Simulation summary

Task: estimate the LAK on r2SCAN geometries result for an O atom (neighbours Ga at 1.98 Å (which has 4 O), In at 2.13 Å (5 O), Zn at 2.16 Å (5 O), In at 2.20 Å (5 O); 2.27 Å from the defect) at an O vacancy (charge +2; the missing O was bonded to 1 In, 2 Ga and 1 Zn; nearest metals Ga at 2.3 Å, In at 2.4 Å, Ga at 2.5 Å, Ga at 2.8 Å and Zn at 2.9 Å) in am-InGaZnO$_4$ (remark: such values missed their lab check; a learned potential made the glass).
Answer: quadrupole coupling C_Q of ¹⁷O 3.20 MHz and field-gradient asymmetry η 0.04